## intermetallic YNi$_4$In in F$\bar{4}$3m, no. 216
r2SCAN meta-GGA results
lowest optical phonon frequency at Γ (imaginary shown as negative): 119.2 cm^-1

## CsK4CuO2Se in P4/mmm
MACE-MPA-0 (machine-learned potential) results
Hill shear modulus: 8.48 GPa
isotropic Young's modulus in the Voigt–Reuss–Hill (VRH) scheme: 22.32 GPa
second-order elastic constant C$_{11}$: 36.46 GPa
second-order elastic constant C$_{12}$: 9.05 GPa
second-order elastic constant C$_{13}$: 9.63 GPa
second-order elastic constant C$_{33}$: 55.57 GPa